Computed values

crystal  system  method  remark  quadrupole coupling C_Q of ⁷¹Ga [MHz]
non-crystalline InGaZnO4 formed by cooling at 3 kelvin per picosecond  Ga atom (bonded to 4 O; 2.77 Å from the defect) at an O vacancy holding one H (charge +1; as H on metal; the missing O was bonded to 1 In, 1 Ga and 1 Zn; nearest metals In at 1.7 Å, Ga at 2.1 Å, Zn at 2.2 Å, Zn at 2.8 Å and Ga at 3.0 Å)  HSE06 on r2SCAN geometries  such values missed their lab check; a learned potential made the glass  30.7